Simulation summary

We ran DFT-r2SCAN on BaAgSn₃ (I4mm, No. 107) and found that its volumetric mass density is 6.878 g/cm³, its avg. NN distance rNN is 2.984 angstrom, its cell parameter a is 5.048 angstrom, its cell parameter along the c axis is 11.39 angstrom and its average of the 5 shortest interatomic distances from the Ag site is 2.813 angstrom.
We ran DFT-r2SCAN on anatase hafnium oxide and found that its volumetric mass density is 8.317 g/cm³, its avg. NN distance rNN is 2.059 angstrom, its cell parameter a is 3.993 angstrom, its cell parameter along the c axis is 10.54 angstrom and its smallest separation between any hafnium atom and another atom is 2.059 angstrom. As measured, HfO2 (phase not stated) has a density of 10.108 g/cm³ (X-ray diffraction).
When ZrPtGe₂ (P4/nmm, No. 129) is calculated with DFT-r2SCAN, the volumetric mass density is 10.30 g/cm³, the avg. NN distance rNN is 2.697 angstrom, the cell parameter a is 3.882 angstrom, the cell parameter along the c axis is 9.231 angstrom and the average of the 4 shortest interatomic distances from the Pt site is 2.605 angstrom.
We ran DFT-PBEsol on Y4C2SSe (P-6m2) and found that its volumetric mass density is 5.327 g/cm³, its avg. NN distance rNN is 2.599 angstrom, its cell parameter a is 3.694 angstrom, its cell parameter along the c axis is 12.95 angstrom and its average of the 3 shortest interatomic distances from the Y site is 2.512 angstrom.
We ran DFT-r2SCAN on MoCuAl₄ (R3̄m, No. 166) and found that its volumetric mass density is 4.417 g/cm³, its avg. NN distance rNN is 2.492 angstrom, its cell parameter a is 3.885 angstrom, its cell parameter along the c axis is 23.08 angstrom and its average of the 8 shortest interatomic distances from the Mo site is 2.681 angstrom.
We ran DFT-PBEsol on Zn₂SeS (R3m, No. 160) and found that its volumetric mass density is 5.767 g/cm³, its avg. NN distance rNN is 2.558 angstrom, its cell parameter a is 3.603 angstrom, its cell parameter along the c axis is 18.58 angstrom and its average of the 6 shortest interatomic distances from the Zn site is 2.594 angstrom.
We ran DFT-r2SCAN on SrAcGaO₄ (I4mm, No. 107) and found that its volumetric mass density is 7.648 g/cm³, its avg. NN distance rNN is 2.168 angstrom, its cell parameter a is 3.865 angstrom, its cell parameter along the c axis is 13.03 angstrom and its average of the 5 shortest interatomic distances from the Ga site is 1.947 angstrom.
When RbAsTe2 (R3m) is calculated with DFT-r2SCAN, the volumetric mass density is 5.063 g/cm³, the avg. NN distance rNN is 3.118 angstrom, the cell parameter a is 4.297 angstrom, the cell parameter along the c axis is 25.58 angstrom and the average of the 6 shortest interatomic distances from the Rb site is 3.659 angstrom.
We ran DFT-r2SCAN on Al3B2Sb5 (R3m) and found that its volumetric mass density is 4.735 g/cm³, its avg. NN distance rNN is 2.446 angstrom, its cell parameter a is 4.104 angstrom, its cell parameter along the c axis is 51.32 angstrom and its mean distance between the Sb site and its first-shell neighbors is 2.513 angstrom.
When La2MgScNi4Ga4 (C2/m) is calculated with DFT-PBEsol, the volumetric mass density is 6.724 g/cm³, the avg. NN distance rNN is 2.604 angstrom, the cell parameter a is 15.57 angstrom, the b is 4.226 angstrom, the cell parameter along the c axis is 7.316 angstrom and the β (conventional cell) is 118.0 °.
When BaNbRhAs2 (I-4m2) is calculated with DFT-r2SCAN, the volumetric mass density is 7.026 g/cm³, the avg. NN distance rNN is 2.732 angstrom, the cell parameter a is 4.099 angstrom, the cell parameter along the c axis is 13.59 angstrom and the average of the 4 shortest interatomic distances from the Rh site is 2.551 angstrom.
We ran DFT-r2SCAN on Cu2SiSe3 (Imm2) and found that its volumetric mass density is 5.239 g/cm³, its avg. NN distance rNN is 2.327 angstrom, its cell parameter a is 3.888 angstrom, its b is 11.55 angstrom, its cell parameter along the c axis is 5.535 angstrom and its average of the 4 shortest interatomic distances from the Se site is 2.380 angstrom. Measurements on Cu2SiSe3 (β, monoclinic, Cc) find a density of 5.237 g/cm³ (X-ray density).
We ran DFT-HSE06 on KBiF₄ (P4/mmm, No. 123) and found that its volumetric mass density is 5.407 g/cm³, its avg. NN distance rNN is 2.439 angstrom, its cell parameter a is 3.995 angstrom, its cell parameter along the c axis is 6.236 angstrom and its average of the 8 shortest interatomic distances from the K site is 2.695 angstrom.
When Ta₂NbIrNi₂ (I4mm, No. 107) is calculated with DFT-r2SCAN, the volumetric mass density is 14.38 g/cm³, the avg. NN distance rNN is 2.702 angstrom, the cell parameter a is 3.969 angstrom, the cell parameter along the c axis is 22.41 angstrom, the average distance between Nb and its 12 nearest neighbours is 2.750 angstrom and the average distance between Ta and its 12 nearest neighbours is 2.754 angstrom.
When BaCa₂F₆ (Immm, No. 71) is calculated with DFT-r2SCAN, the volumetric mass density is 3.956 g/cm³, the avg. NN distance rNN is 2.404 angstrom, the cell parameter a is 4.042 angstrom, the b is 5.767 angstrom, the cell parameter along the c axis is 11.94 angstrom and the average of the 8 shortest interatomic distances from the Ca site is 2.409 angstrom.
When Cs₂Au₂Zn₂Te₃Se (Cm, No. 8) is calculated with DFT-HSE06, the volumetric mass density is 6.009 g/cm³, the avg. NN distance rNN is 2.788 angstrom, the cell parameter a is 14.60 angstrom, the b is 6.690 angstrom, the cell parameter along the c axis is 7.093 angstrom and the β (conventional cell) is 92.72 °.
We ran DFT-r2SCAN on W₂TiC₃ (Cm, No. 8) and found that its volumetric mass density is 11.91 g/cm³, its avg. NN distance rNN is 2.168 angstrom, its cell parameter a is 7.546 angstrom, its b is 2.929 angstrom, its cell parameter along the c axis is 5.859 angstrom and its β (conventional cell) is 103.5 °.
When CaMgRh₂N₂ (Fmmm, No. 69) is calculated with DFT-r2SCAN, the volumetric mass density is 5.726 g/cm³, the avg. NN distance rNN is 2.031 angstrom, the cell parameter a is 7.470 angstrom, the b is 7.478 angstrom, the cell parameter along the c axis is 12.38 angstrom and the average distance between Ca and its 4 nearest neighbours is 2.501 angstrom.
When zinc tungstate (ZnWO₄) (I4₁/a, No. 88) is calculated with r²SCAN+rVV10, the volumetric mass density is 7.965 g/cm³, the avg. NN distance rNN is 1.842 angstrom, the cell parameter a is 4.813 angstrom, the cell parameter along the c axis is 11.28 angstrom and the average of the 4 shortest interatomic distances from the W site is 1.804 angstrom. Experimentally, ZnWO4 (P2/c) has a density of 7.87 g/cm³.
When CsCuCdTe₂ (Cmme, No. 67) is calculated with DFT-r2SCAN, the volumetric mass density is 5.224 g/cm³, the avg. NN distance rNN is 2.827 angstrom, the cell parameter a is 6.962 angstrom, the b is 15.45 angstrom, the cell parameter along the c axis is 6.668 angstrom and the mean distance between the Te site and its first-shell neighbors is 2.435 angstrom.
When Ni₂Co₃ (I4/mmm, No. 139) is calculated with DFT-PBEsol, the volumetric mass density is 9.274 g/cm³, the avg. NN distance rNN is 2.384 angstrom, the cell parameter a is 2.890 angstrom, the cell parameter along the c axis is 12.62 angstrom and the average of the 8 shortest interatomic distances from the Ni site is 2.409 angstrom.
When Be₅SSe₄ (R3m, No. 160) is calculated with DFT-r2SCAN, the volumetric mass density is 3.924 g/cm³, the avg. NN distance rNN is 2.192 angstrom, the cell parameter a is 3.610 angstrom, the cell parameter along the c axis is 44.20 angstrom and the average of the 4 shortest interatomic distances from the Be site is 2.211 angstrom.
When TaPt (P4/nmm, No. 129) is calculated with DFT-r2SCAN, the volumetric mass density is 18.69 g/cm³, the avg. NN distance rNN is 2.691 angstrom, the cell parameter a is 3.344 angstrom, the cell parameter along the c axis is 5.975 angstrom and the average of the 14 shortest interatomic distances from the Pt site is 2.971 angstrom.
We ran DFT-PBEsol on La₆MnZnN₂ (I4/mmm, No. 139) and found that its volumetric mass density is 7.034 g/cm³, its avg. NN distance rNN is 2.589 angstrom, its cell parameter a is 5.354 angstrom, its cell parameter along the c axis is 16.17 angstrom, its average distance between Zn and its 8 nearest neighbours is 3.156 angstrom and its average distance between Mn and its 8 nearest neighbours is 3.156 angstrom.